Computed values

Crystal; System; Method; Remark; Result
additional H atom in a-Ru50Ta50; in one cell, at the most stable site, with nearby atoms Ta 1.95, Ta 1.97, Ta 1.98, Ta 2.08 Å away, without zero-point energy; PBEsol on rescaled r2SCAN geometries; "the same calculation in r2SCAN missed its lab check on diffusion barriers; a learned potential made the glass"; solution energy per atom at the energetically most favourable site, relative to H2(g) -0.58 eV
an extra O atom in amorphous Ti37Al27C36; in one cell, at the most stable site, with nearby atoms Ti 1.96, Ti 1.98, Ti 2.01, Ti 2.04 Å away, without zero-point energy; RPBE on rescaled r2SCAN geometries; "not checked against measurements; the glass itself settled at a site, which makes this unsure; a site's energy may be too low, if the glass itself settled; a most stable site has a host atom moved to another place, and a lower one may have been missed; a learned potential made the glass"; energy change per atom on dissolving from triplet O2 gas into the most stable site -3.93 eV
additional O atom in a-MoN; in one cell, at the most stable site, with nearby atoms Mo 1.96, Mo 2.01, Mo 2.31 Å away, without zero-point energy; r²SCAN; "not checked against measurements; a most stable site has a host atom moved to another place, and a lower one may have been missed; a learned potential made the glass"; energy change per atom on dissolving from triplet O2 gas into the most stable site -3.30 eV
additional H atom in a-WSi2; in one cell, at the most stable site, with nearby atoms W 1.74, Si 2.11, Si 2.39 Å away, without zero-point energy; PBEsol on rescaled r2SCAN geometries; "not checked against measurements; a learned potential made the glass"; solution energy per atom at the energetically most favourable site, relative to H2(g) -0.13 eV
additional O atom in a-TiSi; in one cell, at the most stable site, with nearby atoms Ti 2.02, Ti 2.03, Ti 2.10, Ti 2.17, Ti 2.23 Å away, without zero-point energy; RPBE on rescaled r2SCAN geometries; "not checked against measurements; a site's energy may be too low, if the glass itself settled; a learned potential made the glass"; energy change per atom on dissolving from triplet O2 gas into the most stable site -3.27 eV
additional F atom in a-WSi2; in one cell, at the most stable site, with nearby atoms Si 1.68, Si 2.22, W 2.81 Å away, without zero-point energy; PBEsol on rescaled r2SCAN geometries; "not checked against measurements; a cell of the glass isn't fully settled; a learned potential made the glass"; solution energy per atom at the energetically most favourable site, relative to F2(g) -2.00 eV
additional H atom in a-Ni50Zr50; in one cell, at the most stable site, with nearby atoms Zr 2.05, Zr 2.09, Zr 2.16, Zr 2.16 Å away, without zero-point energy; RPBE on rescaled r2SCAN geometries; "the same calculation in r2SCAN missed its lab check on diffusion barriers; a learned potential made the glass"; solution energy per atom at the energetically most favourable site, relative to H2(g) -0.62 eV
additional O atom in a-WN; in one cell, at the most stable site, with nearby atoms W 1.99, W 2.11, W 2.17, W 2.18 Å away, without zero-point energy; PBEsol on rescaled r2SCAN geometries; "not checked against measurements; a learned potential made the glass"; energy change per atom on dissolving from triplet O2 gas into the most stable site -2.05 eV
additional N atom in a-WN; in one cell, at the most stable site, with nearby atoms W 1.99, W 1.99, W 2.07, W 2.23 Å away, without zero-point energy; RPBE on rescaled r2SCAN geometries; "not checked against measurements; a learned potential made the glass"; solution energy per atom at the energetically most favourable site, relative to N2(g) -0.09 eV
additional O atom in a-TiN; mean over cells, without zero-point energy; RPBE on rescaled r2SCAN geometries; "not checked against measurements; a most stable site has a host atom moved to another place, and a lower one may have been missed; a learned potential made the glass"; energy change per atom on dissolving from triplet O2 gas into the most stable site -4.13 eV
an extra Cl atom in amorphous Ti42Si8N50; in one cell, at the most stable site, with nearby atoms Si 2.16, Ti 2.55, Ti 3.09 Å away, without zero-point energy; r²SCAN; "not checked against measurements; the glass itself settled at a site, which makes this unsure; a site's energy may be too low, if the glass itself settled; a most stable site has a host atom moved to another place, and a lower one may have been missed; a learned potential made the glass"; solution energy per atom at the energetically most favourable site, relative to Cl2(g) -1.77 eV
additional N atom in a-Ta36Si14N50; in one cell, at the most stable site, with nearby atoms Si 1.72, Ta 2.01, Ta 2.08, Ta 2.21 Å away, without zero-point energy; RPBE on rescaled r2SCAN geometries; "not checked against measurements; a learned potential made the glass"; solution energy per atom at the energetically most favourable site, relative to N2(g) -1.15 eV
an extra F atom in amorphous Ta36Si14N50; in one cell, at the most stable site, with nearby atoms Ta 2.05, Ta 2.19, N 2.42 Å away, without zero-point energy; PBEsol on rescaled r2SCAN geometries; "not checked against measurements; a learned potential made the glass"; solution energy per atom at the energetically most favourable site, relative to F2(g) -3.80 eV
additional N atom in a-WSi2; in one cell, at the most stable site, with nearby atoms Si 1.72, Si 1.74, Si 1.76 Å away, without zero-point energy; RPBE on rescaled r2SCAN geometries; "not checked against measurements; a learned potential made the glass"; solution energy per atom at the energetically most favourable site, relative to N2(g) -0.51 eV
additional O atom in a-Ti42Si8N50; in one cell, at the most stable site, with nearby atoms Si 1.61, Ti 1.87, N 2.56 Å away, without zero-point energy; RPBE on rescaled r2SCAN geometries; "not checked against measurements; a learned potential made the glass"; energy change per atom on dissolving from triplet O2 gas into the most stable site -4.15 eV
additional F atom in a-Ti42Si8N50; in one cell, at the most stable site, with nearby atoms Ti 2.03, Ti 2.10, Ti 2.36 Å away, without zero-point energy; r²SCAN; "not checked against measurements; a most stable site has a host atom moved to another place, and a lower one may have been missed; a learned potential made the glass"; solution energy per atom at the energetically most favourable site, relative to F2(g) -5.08 eV
additional F atom in a-TiN; in one cell, at the most stable site, with nearby atoms Ti 2.06, Ti 2.12, Ti 2.20 Å away, without zero-point energy; PBEsol on rescaled r2SCAN geometries; "not checked against measurements; a learned potential made the glass"; solution energy per atom at the energetically most favourable site, relative to F2(g) -3.77 eV
additional O atom in a-W2N; in one cell, at the most stable site, with nearby atoms W 2.00, W 2.06, W 2.10, W 2.11 Å away, without zero-point energy; PBEsol on rescaled r2SCAN geometries; "not checked against measurements; a cell of the glass isn't fully settled; a learned potential made the glass"; energy change per atom on dissolving from triplet O2 gas into the most stable site -3.02 eV
additional F atom in a-Ti35Al15N50; in one cell, at the most stable site, with nearby atoms Al 1.84, Ti 2.15, Ti 2.35, Ti 2.47 Å away, without zero-point energy; RPBE on rescaled r2SCAN geometries; "not checked against measurements; a learned potential made the glass"; solution energy per atom at the energetically most favourable site, relative to F2(g) -4.42 eV
an extra H atom in amorphous TaN; mean over cells, without zero-point energy; r²SCAN; "not checked against measurements; a learned potential made the glass"; solution energy per atom at the energetically most favourable site, relative to H2(g) -0.37 eV
an extra C atom in amorphous WSi2; mean over cells, without zero-point energy; r²SCAN; "not checked against measurements; a cell of the glass isn't fully settled; a learned potential made the glass"; solution energy at the most stable site (per atom, from diamond) 0.37 eV
additional Cl atom in a-Ru50Ta50; in one cell, at the most stable site, with nearby atoms Ta 2.48, Ru 2.49, Ta 2.49, Ta 2.51, Ta 2.59 Å away, without zero-point energy; PBEsol on rescaled r2SCAN geometries; "not checked against measurements; a learned potential made the glass"; solution energy per atom at the energetically most favourable site, relative to Cl2(g) 0.62 eV
an extra C atom in amorphous Ta4N5; in one cell, at the most stable site, with nearby atoms Ta 2.08, Ta 2.13, Ta 2.13, Ta 2.19, Ta 2.32 Å away, without zero-point energy; PBEsol on rescaled r2SCAN geometries; "not checked against measurements; a learned potential made the glass"; solution energy at the most stable site (per atom, from diamond) 0.26 eV
additional H atom in a-Pd80Si20; mean over cells, without zero-point energy; RPBE on rescaled r2SCAN geometries; "the same calculation in r2SCAN missed its lab check on diffusion barriers; a learned potential made the glass"; solution energy per atom at the energetically most favourable site, relative to H2(g) 0.01 eV